Computed values

With r2SCAN, we obtain for Ni13Co16 (I-43m, cubic) a bulk elastic modulus of 210 GPa.
With r2SCAN, we obtain for Ta4ZnAlC2 (P-6m2) a bulk elastic modulus of 200 GPa.